Simulation summary

Zr-Al compound Zr5Al4 (P63/mcm, hexagonal), (10-11) face, outermost layer Al, subsurface Zr and Al and, on the other side, outermost layer Zr, subsurface Al by r²SCAN → mean surface energy 1.88 J/m², mean tensile surface stress averaged over directions 2.2 N/m
magnesium monosulfide (MgS) (R3m, rhombohedral), (01-12) face, outermost layer half a plane of S, subsurface Mg, S and Mg and, on the other side, outermost layer half a plane of S, subsurface Mg, S, Mg and S by r²SCAN → mean surface energy 0.82 J/m², filled surface states above valence top 1.88 eV, empty surface states below conduction bottom 0.26 eV, mean tensile surface stress averaged over directions -0.1 N/m
Chevrel-phase KMo6S8, (10-11) face, outermost layer K, subsurface S and, on the other side, outermost layer S, subsurface MoS by r²SCAN → mean surface energy 0.41 J/m², mean tensile surface stress averaged over directions 0.0 N/m
CaMn4Al8 (I4/mmm), (110) surface, ending in 2 Al over 2 Al and 2 Mn and, on the other side, ending in CaMn2 over 2 Al, 2 Al and 2 Mn by r²SCAN → mean surface energy 1.49 J/m², mean tensile surface stress averaged over directions 0.6 N/m